Simulation summary

Within PET-MAD-S 1.6 (machine-learned potential), ordered Sn0.375Ge0.625 [P-4m2] (under biaxial strain of +1.5% in the (110) plane) (remark: without LO-TO splitting) is found to have a highest zone-center phonon frequency of 249 cm-1.